DD-r2SCAN + one-dimensional multiphonon theory with HSE06 coupling predicts that the Au(i) defect in baddeleyite-type hafnium oxide (M_tot = 0 μ_B at q = +1, M_tot = 1 μ_B at q = 0) (remark: one charge is never the lowest (negative U); from an extrapolated curve; near or past the s-wave limit, so it only shows fast capture; such values missed their lab check badly, and real capture can be far faster) has a direct multiphonon capture cross-section at 300 K (electron capture at charge +1) of 1.4e-14 cm².

HSE06 + one-dimensional multiphonon theory gives the Ir(i) defect in gallium nitride (M_tot = 1 μ_B at q = +2, M_tot = 0 μ_B at q = +1) (remark: one charge is never the lowest (negative U); other routes probably dominate; depends on where the coupling is taken; such values missed their lab check badly, and real capture can be far faster) a direct multiphonon capture cross-section at 300 K (hole capture at charge +1) of 9.2e-20 cm², a direct multiphonon capture cross-section at 150 K (hole capture at charge +1) of 1.5e-20 cm², a direct multiphonon capture cross-section at 450 K (hole capture at charge +1) of 2.4e-19 cm², a direct multiphonon capture coefficient at 300 K (hole capture at charge +1) of 9.3e-13 cm³/s and an activation energy of the capture cross-section near 300 K (hole capture at charge +1) of 0.06 eV.